Calculated properties

r2SCAN ΔSCF on r2SCAN+rVV10 geometries run on (101) surface of α-cristobalite SiO₂ with a single-silanol density of 4.9 nm⁻², C atom (in a molecule with no bond to the surface; bonded to 2 H and 2 C; one of 2 alike) of intact adsorbed 3-hexyne, at a coverage of 0.61/nm² (remark: its lab check passed, but had no case like this) finished: BE(C 1s) relative to E_vac of the surface prior to adsorption (single-line experimental calibration) = 290.97 eV